First-principles data

We ran scalar-relativistic CCSD(T) on a neutral Ne atom interacting with a neutral Se atom in vacuum (lowest electronic state found, relative to the separate atoms) (remark: not checked against measurements) and found that its interaction energy at a separation of 1 Å is 51.77 eV, its interaction energy at a separation of 1.1 Å is 32.10 eV, its interaction energy at a separation of 1.2 Å is 20.42 eV, its interaction energy at a separation of 1.3 Å is 13.34 eV, its interaction energy at a separation of 1.4 Å is 8.972 eV and its interaction energy at a separation of 1.5 Å is 6.224 eV.
When a neutral Ru atom interacting with a neutral Au atom in vacuum (lowest electronic state found, relative to the separate atoms) is calculated with scalar-relativistic LDA (remark: not checked against measurements), the interaction energy at a separation of 1.5 Å is 23.57 eV, the interaction energy at a separation of 1.6 Å is 13.72 eV, the interaction energy at a separation of 1.8 Å is 3.264 eV, the interaction energy at a separation of 2 Å is -1.092 eV, the interaction energy at a separation of 2.2 Å is -2.803 eV and the interaction energy at a separation of 2.4 Å is -3.188 eV.
We ran scalar-relativistic MP2 on a neutral Se atom interacting with a neutral Y atom in vacuum (lowest electronic state found, relative to the separate atoms) (remark: not checked against measurements) and found that its interaction energy at a separation of 1 Å is 169.4 eV, its interaction energy at a separation of 1.1 Å is 112.4 eV, its interaction energy at a separation of 1.2 Å is 74.74 eV, its interaction energy at a separation of 1.4 Å is 33.05 eV, its interaction energy at a separation of 1.5 Å is 21.26 eV and its interaction energy at a separation of 1.6 Å is 12.71 eV.
We ran scalar-relativistic ωB97M-V on a neutral Ar atom interacting with a neutral Sc atom in vacuum (lowest electronic state found, relative to the separate atoms) (remark: not checked against measurements) and found that its interaction energy at a separation of 1.1 Å is 62.73 eV, its interaction energy at a separation of 1.2 Å is 43.91 eV, its interaction energy at a separation of 1.3 Å is 31.00 eV, its interaction energy at a separation of 1.4 Å is 21.93 eV, its interaction energy at a separation of 1.5 Å is 15.44 eV and its interaction energy at a separation of 1.6 Å is 10.80 eV.
When a neutral Mn atom interacting with a neutral Bi atom in vacuum (lowest electronic state found, relative to the separate atoms) is calculated with scalar-relativistic ωB97M-V (remark: not checked against measurements; lacks spin-orbit coupling, which matters here), the interaction energy at a separation of 1 Å is 199.9 eV, the interaction energy at a separation of 1.1 Å is 132.5 eV, the interaction energy at a separation of 1.2 Å is 88.23 eV, the interaction energy at a separation of 1.3 Å is 58.65 eV, the interaction energy at a separation of 1.4 Å is 39.30 eV and the interaction energy at a separation of 1.5 Å is 26.02 eV.
When a neutral Be atom interacting with a neutral Pt atom in vacuum (lowest electronic state found, relative to the separate atoms) is calculated with scalar-relativistic r2SCAN (remark: not checked against measurements), the interaction energy at a separation of 0.15 Å is 9053.3 eV, the interaction energy at a separation of 0.2 Å is 4996.4 eV, the interaction energy at a separation of 0.25 Å is 3059.7 eV, the interaction energy at a separation of 0.3 Å is 2009.6 eV, the interaction energy at a separation of 0.35 Å is 1370.1 eV and the interaction energy at a separation of 0.4 Å is 956.5 eV.
When a neutral Ca atom interacting with a neutral Ga atom in vacuum (lowest electronic state found, relative to the separate atoms) is calculated with scalar-relativistic Hartree-Fock (remark: not checked against measurements), the interaction energy at a separation of 0.2 Å is 11425.5 eV, the interaction energy at a separation of 0.25 Å is 6965.5 eV, the interaction energy at a separation of 0.3 Å is 4495.5 eV, the interaction energy at a separation of 0.35 Å is 3064.4 eV, the interaction energy at a separation of 0.4 Å is 2189.6 eV and the interaction energy at a separation of 0.45 Å is 1605.8 eV.
We ran scalar-relativistic PBE0 on a neutral O atom interacting with a neutral Pt atom in vacuum (lowest electronic state found, relative to the separate atoms) (remark: not checked against measurements) and found that its interaction energy at a separation of 0.2 Å is 9728.9 eV, its interaction energy at a separation of 0.25 Å is 6004.0 eV, its interaction energy at a separation of 0.3 Å is 3887.8 eV, its interaction energy at a separation of 0.35 Å is 2596.7 eV, its interaction energy at a separation of 0.4 Å is 1799.3 eV and its interaction energy at a separation of 0.45 Å is 1285.8 eV.
When an isolated pair of neutral He and Rb atoms (lowest electronic state found, relative to the separate atoms) is calculated with scalar-relativistic ωB97M-V (remark: not checked against measurements), the interaction energy at a separation of 2.2 Å is 0.459 eV, the interaction energy at a separation of 2.4 Å is 0.265 eV, the interaction energy at a separation of 2.6 Å is 0.171 eV, the interaction energy at a separation of 2.8 Å is 0.121 eV, the interaction energy at a separation of 3 Å is 0.092 eV and the interaction energy at a separation of 3.25 Å is 0.068 eV.
We ran scalar-relativistic PBE0 on a neutral Br atom interacting with a neutral Cs atom in vacuum (lowest electronic state found, relative to the separate atoms) (remark: not checked against measurements) and found that its interaction energy at a separation of 0.3 Å is 11136.3 eV, its interaction energy at a separation of 0.35 Å is 7597.7 eV, its interaction energy at a separation of 0.4 Å is 5237.6 eV, its interaction energy at a separation of 0.45 Å is 3710.3 eV, its interaction energy at a separation of 0.5 Å is 2725.5 eV and its interaction energy at a separation of 0.6 Å is 1580.5 eV.
When a neutral P atom interacting with a neutral W atom in vacuum (lowest electronic state found, relative to the separate atoms) is calculated with scalar-relativistic LDA (remark: not checked against measurements), the interaction energy at a separation of 0.25 Å is 10287.6 eV, the interaction energy at a separation of 0.3 Å is 6543.3 eV, the interaction energy at a separation of 0.35 Å is 4375.8 eV, the interaction energy at a separation of 0.4 Å is 3037.0 eV, the interaction energy at a separation of 0.45 Å is 2152.4 eV and the interaction energy at a separation of 0.5 Å is 1545.5 eV.
We ran scalar-relativistic PBE0 on a neutral Cl atom interacting with a neutral Cr atom in vacuum (lowest electronic state found, relative to the separate atoms) (remark: not checked against measurements) and found that its interaction energy at a separation of 1.8 Å is -2.040 eV and its interaction energy at a separation of 2 Å is -3.504 eV.
When a neutral Ni atom interacting with a neutral Ga atom in vacuum (lowest electronic state found, relative to the separate atoms) is calculated with scalar-relativistic PBE0 (remark: not checked against measurements), the interaction energy at a separation of 1.2 Å is 34.39 eV, the interaction energy at a separation of 1.3 Å is 20.46 eV, the interaction energy at a separation of 1.4 Å is 11.91 eV, the interaction energy at a separation of 1.5 Å is 6.586 eV, the interaction energy at a separation of 1.6 Å is 3.274 eV and the interaction energy at a separation of 1.8 Å is 0.021 eV.
When a neutral H atom interacting with a neutral Fe atom in vacuum (lowest electronic state found, relative to the separate atoms) is calculated with scalar-relativistic Hartree-Fock (remark: not checked against measurements), the interaction energy at a separation of 0.6 Å is 35.51 eV, the interaction energy at a separation of 0.7 Å is 21.22 eV, the interaction energy at a separation of 0.8 Å is 13.18 eV, the interaction energy at a separation of 0.9 Å is 8.313 eV, the interaction energy at a separation of 1 Å is 5.147 eV and the interaction energy at a separation of 1.1 Å is 2.911 eV.
We ran scalar-relativistic LDA on a neutral Mg atom interacting with a neutral Pt atom in vacuum (lowest electronic state found, relative to the separate atoms) (remark: not checked against measurements) and found that its interaction energy at a separation of 0.25 Å is 8832.9 eV, its interaction energy at a separation of 0.3 Å is 5643.5 eV, its interaction energy at a separation of 0.35 Å is 3790.2 eV, its interaction energy at a separation of 0.4 Å is 2645.6 eV, its interaction energy at a separation of 0.45 Å is 1889.6 eV and its interaction energy at a separation of 0.5 Å is 1370.6 eV.
When an isolated pair of neutral Ca and As atoms (lowest electronic state found, relative to the separate atoms) is calculated with scalar-relativistic MP2 (remark: not checked against measurements; less sure, as one determinant describes the pair poorly), the interaction energy at a separation of 2.4 Å is -0.116 eV.
We ran scalar-relativistic LDA on a neutral Se atom interacting with a neutral Cs atom in vacuum (lowest electronic state found, relative to the separate atoms) (remark: not checked against measurements) and found that its interaction energy at a separation of 0.7 Å is 910.3 eV, its interaction energy at a separation of 0.8 Å is 552.3 eV, its interaction energy at a separation of 0.9 Å is 346.4 eV, its interaction energy at a separation of 1 Å is 226.6 eV, its interaction energy at a separation of 1.1 Å is 152.7 eV and its interaction energy at a separation of 1.2 Å is 104.3 eV.
When a neutral C atom interacting with a neutral Ni atom in vacuum (lowest electronic state found, relative to the separate atoms) is calculated with scalar-relativistic ωB97M-V (remark: not checked against measurements), the interaction energy at a separation of 0.1 Å is 11828.6 eV, the interaction energy at a separation of 0.125 Å is 8222.5 eV, the interaction energy at a separation of 0.15 Å is 5966.5 eV, the interaction energy at a separation of 0.2 Å is 3390.8 eV, the interaction energy at a separation of 0.25 Å is 2082.2 eV and the interaction energy at a separation of 0.3 Å is 1366.4 eV.
When a neutral Ne atom interacting with a neutral Na atom in vacuum (lowest electronic state found, relative to the separate atoms) is calculated with scalar-relativistic LDA (remark: not checked against measurements), the interaction energy at a separation of 2.4 Å is 0.046 eV, the interaction energy at a separation of 2.6 Å is 0.016 eV and the interaction energy at a separation of 2.8 Å is -0.001 eV.
We ran scalar-relativistic ωB97M-V on a neutral Cl atom interacting with a neutral Tl atom in vacuum (lowest electronic state found, relative to the separate atoms) (remark: not checked against measurements) and found that its interaction energy at a separation of 0.3 Å is 8035.5 eV, its interaction energy at a separation of 0.35 Å is 5424.2 eV, its interaction energy at a separation of 0.4 Å is 3772.6 eV, its interaction energy at a separation of 0.45 Å is 2683.5 eV, its interaction energy at a separation of 0.5 Å is 1956.1 eV and its interaction energy at a separation of 0.6 Å is 1110.7 eV.
We ran scalar-relativistic MP2 on a neutral N atom interacting with a neutral Zn atom in vacuum (lowest electronic state found, relative to the separate atoms) (remark: not checked against measurements) and found that its interaction energy at a separation of 0.9 Å is 47.87 eV, its interaction energy at a separation of 1 Å is 29.75 eV, its interaction energy at a separation of 1.1 Å is 18.14 eV, its interaction energy at a separation of 1.2 Å is 10.53 eV, its interaction energy at a separation of 1.3 Å is 5.898 eV and its interaction energy at a separation of 1.4 Å is 3.169 eV.
When an isolated pair of neutral Mg and Rb atoms (lowest electronic state found, relative to the separate atoms) is calculated with scalar-relativistic r2SCAN (remark: not checked against measurements), the interaction energy at a separation of 1.1 Å is 67.39 eV, the interaction energy at a separation of 1.2 Å is 48.29 eV, the interaction energy at a separation of 1.3 Å is 34.59 eV, the interaction energy at a separation of 1.4 Å is 24.84 eV, the interaction energy at a separation of 1.5 Å is 17.99 eV and the interaction energy at a separation of 1.6 Å is 13.22 eV.
We ran scalar-relativistic PBE0 on a neutral I atom interacting with a neutral Ir atom in vacuum (lowest electronic state found, relative to the separate atoms) (remark: not checked against measurements) and found that its interaction energy at a separation of 0.4 Å is 8700.8 eV, its interaction energy at a separation of 0.45 Å is 6050.1 eV, its interaction energy at a separation of 0.5 Å is 4358.2 eV, its interaction energy at a separation of 0.6 Å is 2428.6 eV, its interaction energy at a separation of 0.7 Å is 1401.3 eV and its interaction energy at a separation of 0.8 Å is 831.6 eV.
When a neutral Be atom interacting with a neutral Ne atom in vacuum (lowest electronic state found, relative to the separate atoms) is calculated with scalar-relativistic ωB97M-V (remark: not checked against measurements), the interaction energy at a separation of 1.2 Å is 3.848 eV, the interaction energy at a separation of 1.3 Å is 2.728 eV, the interaction energy at a separation of 1.4 Å is 2.055 eV, the interaction energy at a separation of 1.5 Å is 1.621 eV, the interaction energy at a separation of 1.6 Å is 1.312 eV and the interaction energy at a separation of 1.8 Å is 0.875 eV.
When an isolated pair of neutral H and He atoms (lowest electronic state found, relative to the separate atoms) is calculated with scalar-relativistic r2SCAN (remark: not checked against measurements), the interaction energy at a separation of 0.05 Å is 468.7 eV, the interaction energy at a separation of 0.07 Å is 306.8 eV, the interaction energy at a separation of 0.1 Å is 188.0 eV, the interaction energy at a separation of 0.125 Å is 134.5 eV, the interaction energy at a separation of 0.15 Å is 100.3 eV and the interaction energy at a separation of 0.2 Å is 60.42 eV.
When a neutral Cl atom interacting with a neutral I atom in vacuum (lowest electronic state found, relative to the separate atoms) is calculated with scalar-relativistic PBE0 (remark: not checked against measurements), the interaction energy at a separation of 0.25 Å is 9363.5 eV, the interaction energy at a separation of 0.3 Å is 6233.8 eV, the interaction energy at a separation of 0.35 Å is 4211.4 eV, the interaction energy at a separation of 0.4 Å is 2957.1 eV, the interaction energy at a separation of 0.45 Å is 2151.7 eV and the interaction energy at a separation of 0.5 Å is 1616.1 eV.
When a neutral N atom interacting with a neutral S atom in vacuum (lowest electronic state found, relative to the separate atoms) is calculated with scalar-relativistic ωB97M-V (remark: not checked against measurements), the interaction energy at a separation of 0.35 Å is 786.3 eV, the interaction energy at a separation of 0.4 Å is 558.2 eV, the interaction energy at a separation of 0.45 Å is 408.9 eV, the interaction energy at a separation of 0.5 Å is 308.5 eV, the interaction energy at a separation of 0.6 Å is 189.1 eV and the interaction energy at a separation of 0.7 Å is 118.1 eV.
We ran scalar-relativistic MP2 on a neutral C atom interacting with a neutral In atom in vacuum (lowest electronic state found, relative to the separate atoms) (remark: not checked against measurements) and found that its interaction energy at a separation of 0.15 Å is 9679.5 eV, its interaction energy at a separation of 0.2 Å is 5681.0 eV, its interaction energy at a separation of 0.25 Å is 3555.9 eV, its interaction energy at a separation of 0.3 Å is 2329.0 eV, its interaction energy at a separation of 0.35 Å is 1597.1 eV and its interaction energy at a separation of 0.4 Å is 1142.8 eV.
We ran scalar-relativistic LDA on a neutral F atom interacting with a neutral Xe atom in vacuum (lowest electronic state found, relative to the separate atoms) (remark: not checked against measurements) and found that its interaction energy at a separation of 1.8 Å is -0.141 eV, its interaction energy at a separation of 2 Å is -1.142 eV and its interaction energy at a separation of 2.2 Å is -1.380 eV.
When an isolated pair of neutral B and Si atoms (lowest electronic state found, relative to the separate atoms) is calculated with scalar-relativistic r2SCAN (remark: not checked against measurements), the interaction energy at a separation of 1.3 Å is 4.037 eV, the interaction energy at a separation of 1.4 Å is 1.000 eV, the interaction energy at a separation of 1.5 Å is -0.943 eV and the interaction energy at a separation of 1.6 Å is -2.381 eV.
When a neutral He atom interacting with a neutral Rh atom in vacuum (lowest electronic state found, relative to the separate atoms) is calculated with scalar-relativistic Hartree-Fock (remark: not checked against measurements), the interaction energy at a separation of 0.07 Å is 10567.0 eV, the interaction energy at a separation of 0.1 Å is 6146.1 eV, the interaction energy at a separation of 0.125 Å is 4241.2 eV, the interaction energy at a separation of 0.15 Å is 3072.2 eV, the interaction energy at a separation of 0.2 Å is 1802.0 eV and the interaction energy at a separation of 0.25 Å is 1172.3 eV.
When a neutral Kr atom interacting with a neutral In atom in vacuum (lowest electronic state found, relative to the separate atoms) is calculated with scalar-relativistic MP2 (remark: not checked against measurements), the interaction energy at a separation of 0.4 Å is 5064.1 eV, the interaction energy at a separation of 0.45 Å is 3564.0 eV, the interaction energy at a separation of 0.5 Å is 2580.5 eV, the interaction energy at a separation of 0.6 Å is 1469.5 eV, the interaction energy at a separation of 0.7 Å is 890.8 eV and the interaction energy at a separation of 0.8 Å is 545.9 eV.